{"compound": "a-SiO2 (4.1 OH/nm²)", "system": "C atom (in C5H9N2, which has no bond to the surface; bonded to H, C and N; one of 2 alike) of reacted 1,3-dimethylimidazol-2-ylidene (turned into C5H9N2 (with H from the slab, with no bond to the surface)), surface coverage 0.69 nm⁻²", "method": "HSE06 ΔSCF on r2SCAN+rVV10 geometries", "remark": "not checked against measurements; one small patch, and a learned potential made the glass; the surface is metastable, as it has a lower form; other products may be lower", "core-level C 1s binding-energy shift (relative to C bonded to H, C and N in gaseous IMe) [eV]": 1.24}